Simulation summary

Q: What does r2SCAN give for ScVCo2Sb2 (Pmn21)?
A: The hole-polaron mass m_pol is 1.5 m0.

Q: What does r2SCAN give for NiAu4 (C2/m)?
A: The E_f is 0.06 eV atom⁻¹.

Q: What does r2SCAN with HSE06 band edges give for Al on Hf's site in HfW2O8 (P213) (in the growth that favours it most) (remark: further charges may be stable)?
A: The defect formation energy of the 0 charge state for EF at the valence band edge is 1.99 eV and the defect formation energy of the -1 charge state for EF at the valence band edge is 3.77 eV.

Q: What does r2SCAN give for Y3GaN (Cmcm)?
A: The resistivity–mean free path product along the worst axis is 160 ×10⁻¹⁶ Ω m².

Task: estimate the r2SCAN with HSE06 band edges result for a vanadium-on-Nb substitution in Ba2GaNbO6 (Fm-3m) (remark: further charges may be stable).
Answer: (+2/0) transition level above the valence band 0.94 eV and (+2/0) transition level below the conduction band 3.87 eV

Task: estimate the r2SCAN+SOC result for WMo2Te2Se4 (P3m1) (remark: The undoped crystal's own electrons and holes change the coefficient by 10 μV/K or more up to 10¹⁹ per cm³ at 600 K and up to 10²⁰ at 900 K, and the second set's often at heavier doping and lower temperature too. Those values, of which some even have their sign reversed, hang on the gap, and on giving electrons and holes the same relaxation time. r2SCAN usually makes a gap too narrow. HSE06 gives these bands a gap of 0.69 eV).
Answer: Seebeck tensor component Scc at 600 K without doping -927 μV K⁻¹ and Seebeck tensor component Scc at 900 K without doping -664 μV K⁻¹

Task: estimate the r2SCAN result for Sc5Co4Ru (P4/mmm).
Answer: bandwidth of the spin-wave dispersion 506 meV, maximum magnon propagation speed 88 km/s and lowest spin-wave speed c_min 37 km/s

Task: estimate the r2SCAN+rVV10 result for P-4m2 AlInP2(001) [zincblende (100)] on I-42d MgGeP2(001), fit 2.
Answer: interface dipole 0.48 eV

Task: estimate the HSE06+SOC result for PtGeS3 (C2/m).
Answer: equilibrium electron-hole pair density of the undoped crystal at 900 K 2.3e+14 cm⁻³

Task: estimate the r2SCAN+rVV10 result for amorphous Sb27In9Se54S10.
Answer: ⟨CN⟩ 2.685

Q: What does r2SCAN+rVV10 with HSE06 band edges give for a W(110) contact to 1L PbI2 (remark: the sheet didn't stay whole; this method failed a lab check: a barrier's change between two contacts, against spectra)?
A: The electron barrier height is 1.235 eV.

Q: What does r2SCAN with HSE06 band edges give for interstitial Ca in CaTi2O5 (Pbam) (growth conditions giving the lowest defect formation energy) (remark: further charges may be stable)?
A: The E_form (EF at midgap) is 0.50 eV.